According to r2SCAN+rVV10, tetragonal SrGa4(101) on a rhombohedral RbErO2(0001) substrate has a minimum atom–atom distance between film and substrate of 3.57 Å and an interfacial dipole energy of 3.02 eV.

According to r2SCAN+rVV10, orthorhombic Cu3Sn(001) on a tetragonal CuInS2(101) substrate has a minimum atom–atom distance between film and substrate of 2.44 Å and an interfacial dipole energy of -0.509 eV.

At the r2SCAN+rVV10 level, cubic LaRu2(111) on a tetragonal HgCdTe2(001) [zincblende (100)] substrate shows a minimum atom–atom distance between film and substrate of 2.63 Å and an interfacial dipole energy of -1.40 eV.

According to r2SCAN+rVV10, tetragonal NbAs(103) on a cubic SiGe(110) substrate has a minimum atom–atom distance between film and substrate of 2.37 Å and an interfacial dipole energy of -0.125 eV.

According to r2SCAN+rVV10, Pm-3m TbHg(110) on C2/c BeP2(110) has a minimum atom–atom distance between film and substrate of 2.66 Å and an interfacial dipole energy of -1.39 eV.

At the r2SCAN+rVV10 level, cubic Au(111) on a rhombohedral MgCN2(11-20) substrate, lattice match 2 shows a minimum atom–atom distance between film and substrate of 2.43 Å and an interfacial dipole energy of 0.866 eV.

According to r2SCAN+rVV10, C2/m TaSb2(001) on Fm-3m Rb2Te(111) has a minimum atom–atom distance between film and substrate of 3.07 Å and an interfacial dipole energy of 2.36 eV.

At the r2SCAN+rVV10 level, Pm-3m YMg(110) on Pmc21 AlInN2(100) [wurtzite (11-20)] shows a minimum atom–atom distance between film and substrate of 2.10 Å and an interfacial dipole energy of 0.256 eV.